Computed values

Compound & Symmetry & Theory & θ_D from elastic constants [K] \\
\hline
HfIr2Ga & I4/mmm & DFT-PBEsol & 314.9 \\